DFT-HSE06 predicts that BaYMn4P4 [P4/mmm] (at 3 GPa) (remark: doubtful) has a volume of 18.9 Å³/atom.